According to B2GP-PLYP-D3(BJ)//ωB97X-D3(BJ), the gas-phase dissociative electron attachment e⁻ + AlH3(CO) → AlH2(CO)⁻ + H (remark: not checked against measurements) has a 0 K thermochemical threshold energy of 2.20 eV.